Ba₂Sn (space group Pnma) was studied in r2SCAN, where its formation enthalpy equals -0.8 eV atom⁻¹.
Within HSE06, chalcopyrite copper aluminum ditelluride is found to have a formation enthalpy of -0.5 eV atom⁻¹.
Ge₈Te₇S (space group R3m) was studied in r2SCAN+rVV10, where its formation enthalpy equals -0.1 eV atom⁻¹.
Within vdW-DF3-opt2, Sn₂Te₃ (space group R3̄m) is found to have a formation enthalpy of -0.2 eV atom⁻¹.